DFT results

We ran PBEsol on ordered Zn0.25Hg0.75S (P-43m, cubic) and found that its energy relative to the composition-weighted average of HgS and ZnS in their F-43m forms is 12.94 meV per atom.